Computed values

bare W(110) slab, reaction Mo(NtBu)2(NMe2)2 → Mo(NtBu)(NMe2)2* + NtBu* (Mo(NtBu)2(NMe2)2 = bis(tert-butylimido)bis(dimethylamido)molybdenum) at a full inhibitor layer of trimethoxy(propyl)silane (bound by Si(nPr)(OMe)3 → SiC5H13O2* + CH2O* + ½ H2; 2.0 per nm²), less one molecule per cell,, cell footprint 1.48 nm² by r2SCAN+rVV10 (remark: the reference layer relaxed to a lower form) => partial charge of the reacting W atom at the transition state from Bader analysis 0.19 e, partial charge of the reacting Mo atom at the transition state from Bader analysis 1.57 e, partial charge of the reacting N atom at the transition state from Bader analysis -1.27 e